Within HSE06+D3, CAtN (R3m) (on the lattice of CIN) is found to have an average nearest-neighbor distance of 1.488 Å and an average distance from the At site to its first coordination shell of 2.149 Å.